DFT results

When gaseous SnH3(OMe)⁻ (doublet, anion of: trihydrido(methoxo)tin) is calculated with ωB97X-D3(BJ) (remark: the ion is at best metastable), the length of the shortest bond between central Sn and ligand H is 1.744 Å, the maximum centre-to-ligand Sn–H distance is 1.855 Å, the Sn–O distance is 2.163 Å, the smallest angle between two Sn–H bonds at the same Sn atom is 97 °, the largest H–Sn–H bond angle is 105 ° and the θ_min(H–Sn–O) is 91 °. When gaseous SnH2(NH2)⁻ (singlet, anion of: amidodihydridotin) is calculated with ωB97X-D3(BJ), the length of the shortest bond between central Sn and ligand H is 1.794 Å, the maximum centre-to-ligand Sn–H distance is 1.814 Å, the Sn–N distance is 2.145 Å, the H-Sn-H bond angle is 92 °, the θ_min(H–Sn–N) is 94 ° and the largest ∠H–Sn–N is 98 °. When gaseous SnH3(SiH3)⁻ (doublet, anion of: trihydrido(silyl)tin) is calculated with ωB97X-D3(BJ) (remark: the ion is at best metastable), the length of the shortest bond between central Sn and ligand H is 1.750 Å, the maximum centre-to-ligand Sn–H distance is 1.830 Å, the Sn–Si distance is 2.751 Å, the smallest angle between two Sn–H bonds at the same Sn atom is 97 °, the largest H–Sn–H bond angle is 100 ° and the θ_min(H–Sn–Si) is 100 °. When gaseous SnH3(OEt) is calculated with PBE0-D3(BJ), the min. d(Sn-H) (central atom–ligand) is 1.700 Å, the max. Sn-H bond length (central atom to ligand) is 1.711 Å, the Sn-O bond length (central atom to ligand) is 1.969 Å, the IAO charge on the central Sn is 0.95 e and the Bader charge of the central Sn atom is 1.67 e. We ran PBE0-D3(BJ) on gaseous SnH3(NiPr2) and found that its min. d(Sn-H) (central atom–ligand) is 1.706 Å, its max. Sn-H bond length (central atom to ligand) is 1.718 Å, its Sn-N bond length (central atom to ligand) is 2.036 Å, its IAO charge on the central Sn is 0.78 e and its Bader charge of the central Sn atom is 1.60 e. When gaseous SnH2⁺ (doublet, in loosely held pieces, cation of: tin dihydride) is calculated with ωB97X-D3(BJ), the minimum internuclear distance r_min(Sn–H) is 2.468 Å and the H-Sn-H bond angle is 18 °. We ran ωB97X-D3(BJ) on gaseous SnH3(NMe2)⁻ (doublet, anion of: (dimethylamido)trihydridotin) (remark: the ion is at best metastable) and found that its length of the shortest bond between central Sn and ligand H is 1.754 Å, its maximum centre-to-ligand Sn–H distance is 1.858 Å, its Sn–N distance is 2.244 Å, its smallest angle between two Sn–H bonds at the same Sn atom is 96 °, its largest H–Sn–H bond angle is 105 ° and its θ_min(H–Sn–N) is 91 °. We ran ωB97X-D3(BJ) on gaseous SnH3(NH2)⁻ (doublet, anion of: amidotrihydridotin) (remark: the ion is at best metastable) and found that its length of the shortest bond between central Sn and ligand H is 1.751 Å, its maximum centre-to-ligand Sn–H distance is 1.853 Å, its Sn–N distance is 2.232 Å, its smallest angle between two Sn–H bonds at the same Sn atom is 96 °, its largest H–Sn–H bond angle is 103 ° and its θ_min(H–Sn–N) is 95 °. We ran ωB97X-D3(BJ) on gaseous SnH3(NHMe) (name: trihydrido(methylamido)tin) and found that its length of the shortest bond between central Sn and ligand H is 1.701 Å, its maximum centre-to-ligand Sn–H distance is 1.712 Å, its Sn–N distance is 2.021 Å, its smallest angle between two Sn–H bonds at the same Sn atom is 109 °, its largest H–Sn–H bond angle is 112 ° and its θ_min(H–Sn–N) is 106 °.